Calculated properties

Q: What does SevenNet-l3i5 (machine-learned potential) give for tetragonal Ga$_4$NP$_2$Sb [#115] (remark: without LO-TO splitting)?
A: The highest zone-center phonon frequency is 346 cm-1.

Task: estimate the HISS result for B2NP [R3m] (+1.5% biaxial strain in the (0001) plane).
Answer: theoretical band gap 1.7 eV

Task: estimate the PET-OMAD-S (machine-learned potential) result for WN2 [Fd-3m] (+2.4% biaxial strain in the (001) plane).
Answer: energy relative to the unstrained cell 7.726 meV/atom and mean in-plane stress, positive in tension 2.036 GPa

Q: What does PET-MAD-S 1.6 (machine-learned potential) give for tetragonal Na$_4$Fr$_4$Te$_3$Se [#107] (+1% strain applied along the [110] axis)?
A: The lowest optical phonon at the zone centre (negative if imaginary) is 20.51 cm⁻¹.

Task: estimate the r²SCAN result for ZrAl2Ga [P4/mmm] (on the lattice of ZrZn2Ga).
Answer: density of states within about 0.2 eV of the Fermi level 0.413 states/eV per atom, mean Fermi velocity 7.618 10⁵ m/s, Drude plasma energy (mean over directions) 7.046 eV, Drude plasma energy (in the basal plane) 6.847 eV, Drude plasma energy (along c) 7.428 eV and resistivity times mean free path, ρλ (mean over directions) 9.167 10⁻¹⁶ Ω m²

Task: estimate the GGA-PBEsol result for vacancy-ordered double perovskite PbCs$_2$Cl$_6$ [#225].
Answer: lowest optical phonon at the zone centre (negative if imaginary) 44.57 cm⁻¹

Q: What does r²SCAN give for cubic intermetallic MgTiCuZn [#216]?
A: The density is 5.546 g/cm³, the mean distance to the nearest neighbour is 2.694 Å, the lattice constant a is 6.222 Å and the mean distance from the Ti site to its 8 nearest neighbours is 2.694 Å.

Task: estimate the GGA-PBEsol result for orthorhombic intermetallic AuCu$_3$ [#25].
Answer: theoretical band gap 0.0 eV
In experiments on AuCu3 (phase not stated), the band gap is 0 eV (metallic, no gap).